Simulation summary

Task: estimate the r2SCAN on r2SCAN+rVV10 geometries result for a free-standing (001) film of 6 cation layers cut from polar orthorhombic (Pca21) Hf0.5Zr0.5O2 (polar axis c, Hf and Zr in alternate planes, with 1 × (O²⁻ added on the positive face and O²⁻ taken off on the negative face) per 26 Å² cell, faces named by its polarization as cut) (remark: not checked against measurements; the film left that phase as it relaxed, and what it became depends on the search; rough, as the bare film leaves this phase).
Answer: energy change from the bare film (per pair of charges put on the faces, negative if favorable) 0.000 eV

Task: estimate the r2SCAN+rVV10 result for a free-standing (010) slab of antipolar orthorhombic (Pbca) HfO₂ with 6 cation layers (top and bottom surfaces each with 2 O swapped for as many NH per 50 Å², Miller indices of the 10.0 × 5.2 × 5.0 Å cell) (remark: not checked against measurements; the bare film is only metastable).
Answer: energy change from the bare film (per O replaced by NH, taking up NH3 and giving off H2O, negative if favorable) 0.865 eV

Task: estimate the r2SCAN on r2SCAN+rVV10 geometries result for a free-standing (100) slab of antipolar orthorhombic (Pbca) ZrO₂ with 6 cation layers (indexed with a = 10.1 Å, b = 5.3 Å, c = 5.1 Å, coverage of 1 NH₃ per 27 Å² on each surface) (remark: not checked against measurements; the bare film is only metastable).
Answer: energy change from the bare film (per NH3 taken up, negative if favorable) -1.420 eV